r²SCAN gives orthorhombic LaCuAl [No. 62] a Cu quadrupolar coupling magnitude of 5.27 MHz, a highest-frequency Cu NQR line of 2.82 MHz, an EFG tensor eigenvalue V_zz for Al of -0.46 ×10²¹ V/m², a (V_xx − V_yy)/V_zz at the Al site of 0.69, an Al quadrupolar coupling magnitude of 1.64 MHz and a highest-frequency Al NQR line of 0.457 MHz. r²SCAN predicts that CsZn3F9 [P6/mmm] has a Zn quadrupolar coupling magnitude of 4.45 MHz and a highest-frequency Zn NQR line of 1.28 MHz. r²SCAN predicts that hexagonal BaCaSi [No. 189] has a Ca quadrupolar coupling magnitude of 1.63 MHz and a highest-frequency Ca NQR line of 0.350 MHz. r²SCAN predicts that tetragonal LaSc₂Au₃ [No. 123] has a Sc quadrupolar coupling magnitude of 6.71 MHz and a highest-frequency Sc NQR line of 1.44 MHz.